Calculated properties

CrTiHf₂N₄ in I4̄m2, neutral Cr_Ti, 32-site supercell | N12 (remark: doubtful) | average DOS within approximately ±0.4 eV of the Fermi level: 0.496 states/eV per atom | spin polarization P close to the Fermi level: 8.73 % | total magnetization of the cell: 11.19 μ_B | largest on-site spin moment: 2.406 μ_B
WPd4Au in Pmmm | HSE12 | calculated bandgap energy: 0.00 eV
AlAu₂Pd₂ in I4/mmm, Zn_Al, 1 out of 5 | r2SCAN | average DOS within approximately ±0.4 eV of the Fermi level: 0.273 states/eV per atom
(001)-oriented HfGa2-type Al₂Ti surface, 18.1 Å thick film | EAM (force field) | specific surface energy: 1.09 J/m²
HgCd₆S₅Se₂ in R3m, neutral Va_S (site 3 of 5), 42-site supercell | revPBE0 | calculated largest eigenvalue gap in the neighborhood of the Fermi level: 1.869 eV | calculated energy separation between the highest filled and lowest empty states: 1.869 eV
Pd₃Sr₂ in C2/c, Ba_Sr, 1 out of 12 | r2SCAN | energy of substitution: 0.10 eV
Zr3InC in C2/m, (100) surface, 9.7 Å film | r2SCAN+SOC | work function Φ: 3.68 eV
SnSi₇C₂Ge₆ in Cm, B_C (4-fold site), 1 out of 6 | r2SCAN | energy of substitution: -0.53 eV